First-principles data

ScMn4P2 in P42/mnm
functional: DFT (r2SCAN)
lattice constant a: 6.768 Å
lattice constant c: 3.661 Å
density: 6.469 g/cm³
mean distance to the nearest neighbour: 2.295 Å
shortest distance between two atoms: 2.220 Å

Gd2ZnO4 in C2/m, Ag substituting for Zn, 1 in 4
functional: DFT (PBEsol)
lattice constant a: 13.43 Å
lattice constant b: 3.606 Å
lattice constant c: 9.828 Å
mean distance from the doped site to its 2 nearest neighbours: 1.990 Å
change in volume per atom: 0.750 %

2H-ZnS, substitutional Ta impurity at the Zn site, sublattice concentration 1/18
functional: DFT (r2SCAN)
lattice constant a: 3.831 Å
lattice constant c: 6.259 Å
mean distance from the doped site to its 4 nearest neighbours: 2.426 Å
change in volume per atom: 1.525 %

Zr5InPb3 in P63/mcm, substitutional Ge impurity at the In site, sublattice concentration 1/4
functional: DFT (r2SCAN)
lattice constant a: 8.881 Å
lattice constant c: 5.997 Å
mean distance from the doped site to its 8 nearest neighbours: 2.830 Å
change in volume per atom: -0.815 %

Hf2Zn2Ga in P4/mbm, substitutional Hg impurity at the Ga site, sublattice concentration 1/6
functional: DFT (r2SCAN)
lattice constant a: 6.482 Å
lattice constant c: 4.135 Å
mean distance from the doped site to its 4 nearest neighbours: 2.584 Å
change in volume per atom: 0.905 %

ordered Hf0.6Zr0.4Se2 in C2/m
functional: HSE06+D3
lattice constant a: 23.24 Å
lattice constant b: 3.756 Å
lattice constant c: 9.058 Å
density: 6.494 g/cm³
mean distance to the nearest neighbour: 2.664 Å
β of the conventional cell: 102.8 °

Rb2Cu2TiS4 in P42/mcm, substitutional Hg impurity at the Cu site, sublattice concentration 1/8
functional: DFT (r2SCAN)
lattice constant a: 5.660 Å
lattice constant c: 13.37 Å
mean distance from the doped site to its 4 nearest neighbours: 2.711 Å
change in volume per atom: 3.055 %

In3Ga2Al3As8 in Cm, substitutional Zn impurity at the Ga site (site 1 of 2), sublattice concentration 1/6
functional: DFT (r2SCAN)
lattice constant a: 7.127 Å
lattice constant b: 4.115 Å
lattice constant c: 27.19 Å
mean distance from the doped site to its 4 nearest neighbours: 2.484 Å
change in volume per atom: -0.172 %

ZnGePAs in I212121
functional: DFT (r2SCAN)
lattice constant a: 5.540 Å
lattice constant b: 5.580 Å
lattice constant c: 10.96 Å

HfNb2B4 in Immm, substitutional Ga impurity at the B site (9-fold site), sublattice concentration 1/20
functional: DFT (r2SCAN)
lattice constant a: 3.200 Å
lattice constant b: 3.383 Å
lattice constant c: 14.28 Å
mean distance from the doped site to its 2 nearest neighbours: 2.068 Å
change in volume per atom: 2.715 %

MgCdSeTe in R3m, substitutional Zn impurity at the Cd site, 25% Zn-doped
functional: hybrid DFT (HSE06)
lattice constant a: 4.402 Å
lattice constant c: 21.53 Å
mean distance from the doped site to its 4 nearest neighbours: 2.617 Å
change in volume per atom: -2.481 %

SrBiAs in C2/c, Eu substituting for Sr, 1 in 10
functional: DFT (PBEsol)
lattice constant a: 4.495 Å
lattice constant b: 17.90 Å
lattice constant c: 4.332 Å
mean distance from the doped site to its 10 nearest neighbours: 3.334 Å
change in volume per atom: -0.884 %

Ba2Cu4SnGe3 in C222
functional: DFT (r2SCAN)
lattice constant a: 6.250 Å
lattice constant b: 6.266 Å
lattice constant c: 10.60 Å

Zr3Ta2Ge3 in P63/mcm, Mn substituting for Zr, 1 in 12
functional: DFT (r2SCAN)
lattice constant a: 7.900 Å
lattice constant c: 5.430 Å
mean distance from the doped site to its 15 nearest neighbours: 3.160 Å
change in volume per atom: -0.904 %

Sr2Au4AlSn3 in P-4m2, substitutional La impurity at the Sr site, sublattice concentration 1/6
functional: DFT (PBEsol)
lattice constant a: 4.545 Å
lattice constant c: 11.30 Å
mean distance from the doped site to its 16 nearest neighbours: 3.540 Å
change in volume per atom: -0.588 %

BaCu6As2 in P4/mmm
functional: DFT (r2SCAN)
lattice constant a: 4.161 Å
lattice constant c: 8.789 Å

Ba3Fe2PbO9 in P-3m1
functional: DFT (r2SCAN)
lattice constant a: 5.724 Å
lattice constant c: 7.029 Å

CaPtGa in P-6m2
functional: DFT (r2SCAN)
lattice constant a: 4.280 Å
lattice constant c: 4.072 Å

sinoite (Si2N2O), substitutional Mn impurity at the Si site, sublattice concentration 1/16
functional: hybrid DFT (HSE06)
lattice constant a: 8.948 Å
lattice constant b: 5.505 Å
lattice constant c: 4.867 Å
mean distance from the doped site to its 4 nearest neighbours: 1.817 Å
change in volume per atom: 0.809 %

HgZn3S4 in P-43m
functional: DFT (r2SCAN)
lattice constant a: 5.520 Å

Ca4IrO6 in R-3c, Y substituting for Ca (8-fold site), 1 in 16
functional: DFT (r2SCAN)
lattice constant a: 9.328 Å
lattice constant c: 11.14 Å
mean distance from the doped site to its 8 nearest neighbours: 2.446 Å
change in volume per atom: -0.198 %

La2Sn2O7 in Fd-3m, Cu substituting for Sn, 1 in 8
functional: hybrid DFT (HSE06)
lattice constant a: 10.66 Å
mean distance from the doped site to its 6 nearest neighbours: 2.001 Å
change in volume per atom: -1.206 %

Au2InSn, (100) thin film, t_film ≈ 8 Å, surface ∥ parent {11-20}_hex
functional: DFT (PBEsol)
lattice constant a: 5.589 Å
lattice constant b: 7.387 Å
mean distance to the nearest neighbour: 2.778 Å
height between the outermost atoms: 6.651 Å

IrRh4In5 in P4/mmm
functional: DFT (r2SCAN)
lattice constant a: 3.132 Å
lattice constant c: 16.82 Å
density: 11.85 g/cm³
mean distance to the nearest neighbour: 2.777 Å
shortest distance between two atoms: 2.771 Å